Calculated properties

GGA-PBEsol run on a single Fe adatom at an A step (with a square microfacet) of Ir(111) (remark: the same calculation in r2SCAN+rVV10 missed its lab check on metal adatoms) finished: adsorption energy at the step foot, relative to the free atom (negative = bound) = -6.150 eV
r²SCAN run on Si [Fd-3m, cubic], (111) cleavage through a layer of substitutional Ge on Si sites, 1 Ge per 2 primitive in-plane unit cells (planar density 3.9 × 10¹⁴ cm⁻²), electrically neutral cell, fracture plane between layers initially 2.36 Å apart (remark: on a k-mesh that may miss the band edges) finished: calculated energy gap Eg with the separation across the cleavage plane rigidly increased by 2.2 Å = 0.34 eV
HSE06 on r²SCAN geometries run on amorphous In-Ga-Zn oxide (In:Ga:Zn = 2:1:1), In atom (bonded to 5 O; 3.30 Å from the defect) at an O vacancy holding one H (charge -1; as H on metal; the missing O was bonded to 1 In, 1 Ga and 1 Zn; nearest metals Ga at 1.5 Å, In at 1.8 Å, Zn at 2.1 Å, In at 3.6 Å and In at 3.6 Å) (remark: such values missed their lab check, which had only other elements; a learned potential made the glass; it may ionize in a larger cell; metals trap two of the electrons, and in HSE06 such forms are almost never as stable as charge +1) finished: quadrupole coupling constant C_Q of ¹¹⁵In = 256 MHz
r²SCAN run on B4 AlN with 2.08% As occupancy of the anion site, no applied stress, Al48N47As supercell, polarization reversed uniformly by way of the layered hexagonal phase (remark: the same calculation in r2SCAN+rVV10 missed its lab check; real films switch at far lower fields) finished: intrinsic coercive field from the maximum slope of the switching path, forward = 32.8 MV/cm, intrinsic switching field from the maximum slope of the energy path, backward = 32.8 MV/cm
r²SCAN run on amorphous In-Ga-Zn oxide (In:Ga:Zn = 2:1:3), O atom (bonded to 3 Zn; to 1 In and 3 Zn without the defect; 1.48 Å from the defect) at an O vacancy holding two H (charge +2; as one H on metal and a hydroxyl; the missing O was bonded to 3 In and 1 Zn; nearest metals In at 2.0 Å, Zn at 2.3 Å, In at 2.4 Å, In at 2.8 Å and Zn at 2.8 Å) (remark: such values missed their lab check; a learned potential made the glass; the sign means little, as η is near 1) finished: C_Q (e²qQ/h) of ¹⁷O = 3.04 MHz, electric-field-gradient (EFG) asymmetry η = 0.95
HSE run on O-vacancy defect near the HfO2(100) (orthorhombic)/SiO2 (amorphous) interface, z = 3.0 Å into a-SiO2 (z = 0 at interface 1), bonding neighbors: 2 Si (remark: one site in one model; a metastable level; this method missed its lab check; includes rebonding) finished: vertical trap level above EV of orthorhombic HfO2 for charge +1 to 0 = 5.55 eV, E_rel (q: +1 → 0, after the vertical transition) = 3.71 eV, ΔQ (+1/0) = 11.2 amu^½ Å
r²SCAN run on amorphous gallium zinc oxide with an atomic Ga:Zn ratio of 1:1, Ga atom (bonded to 4 O; 3.12 Å from the defect) at an O vacancy holding one H (charge +1; as H on metal; the missing O was bonded to 1 Ga and 3 Zn; nearest metals Zn at 2.0 Å, Zn at 2.0 Å, Ga at 2.1 Å, Zn at 2.1 Å and Ga at 3.2 Å) (remark: not checked against measurements; a learned potential made the glass; without the cell's charged background, about 0.2 eV higher per unit of positive charge; with the core hole its sign may differ) finished: Ga 1s XPS binding energy shift (initial-state approximation) referenced to the mean of all Ga sites in the defect-free film = -0.13 eV, defect-induced initial-state shift in the Ga 1s binding energy of the same atom = 0.07 eV
HSE run on H_i near the a-Y2O3/a-SiO2 interface, depth of 2.0 Å in amorphous SiO2 from interface 1, 1 O neighbor(s) in charge state +1, 1 Si neighbor(s) in charge state -1 (remark: one site in one model; includes a wider rearrangement of the stack; the H stays a proton, with its electrons on the stack's own atoms; not converged with the cell's size; this method missed its lab check) finished: effective correlation energy U_eff at charge state 0 = -3.40 eV
r²SCAN+rVV10 run on antipolar ZrO2 (orthorhombic, Pbca, No. 61) with site occupancies of 6.25% La (cation) and 3.12% H (anion), zero stress, one Zr30La2O62H2 special quasirandom structure (SQS) finished: effective coordination of H atoms = 2.9, average bond length lav of H = 2.119 angstrom
r²SCAN run on Ta2AlC [P63/mmc, hexagonal], Si dopant on a Ta site (Si(Ta)) (remark: not checked against measurements) finished: Si impurity formation energy, referenced to bulk Si and bulk Ta = 3.86 eV
HSE06 on r²SCAN+rVV10 geometries run on single layer of NbOI2-structured TaOClI with Cl and I alternating on the bridging sites and the metal atoms paired across Cl, structural relaxation initialized in a polar state (remark: not checked against measurements; it has no polar well) finished: calculated bandgap energy = 1.77 eV
RPBE on rescaled r²SCAN geometries run on Rh [Fm-3m], cleavage through a sheet of V on Rh sites in the (111) plane, 4.0 V per nm² or 1 per 4 primitive cells of the plane, neutral cell, cut between atomic planes 2.19 Å apart (remark: not checked against measurements; may be of another magnetic state) finished: Griffith work of fracture after relaxation (both fracture surfaces together) = 3.96 J/m²
r²SCAN ΔSCF on r²SCAN+rVV10 geometries run on pristine p(2×2)-reconstructed Ge(100) with buckled dimers, C atom (in C6H18HfN3; bonded to 3 H and N; C-N 1.45 Å; one of 2 alike) of the adsorbed product of the step Hf(NMe2)3* → Hf(NMe2)2* + NMe2* (earlier: Hf(NMe2)4 dissociates at its bond to NMe2), surface coverage 0.78 nm⁻² (remark: its lab check passed, but had no case like this; the product may have lower forms) finished: C 1s core-level binding energy (CLBE, from the surface's pre-adsorption vacuum level, aligned to one measured peak) = 290.50 eV
LAK ΔSCF on r²SCAN geometries run on amorphous indium zinc oxide with an atomic In:Zn ratio of 1:5, O atom (of a hydroxyl; neighbours Zn at 1.92 Å (which has 4 O), Zn at 1.93 Å (3 O); H at 0.994 Å; 0.99 Å from the defect) at interstitial H (charge -1; as a hydroxyl; nearest metals Zn at 2.5 Å, Zn at 2.5 Å, Zn at 2.5 Å, Zn at 2.6 Å and Zn at 3.1 Å) (remark: a learned potential made the glass; it may ionize in a larger cell; metals trap two of the electrons, and in HSE06 such forms are almost never as stable as charge +1; without the cell's charged background, about 0.2 eV higher per unit of positive charge) finished: O 1s XPS binding energy shift vs. the mean over O atoms in the defect-free film = 0.39 eV
r²SCAN+rVV10 run on (Mg, Ta)-codoped t-ZrO2 (P42/nmc) with dopants on 6.25% and 12.5% of cation sites, respectively, zero stress, one Zr26Ta4Mg2O64 special quasirandom structure (SQS) finished: effective coordination of O atoms = 3.2, average bond length lav of O = 2.120 angstrom
TASK run on N≡Ge3 in place of •Ge≡Ge3 near the (001) Ge/SiO2 interface, 1.0 Å from interface 2 on the Ge side (remark: one site in one model; the same calculation in HSE06 missed its lab check) finished: (0/-1) charge transition level above the Ge VBM = 0.68 eV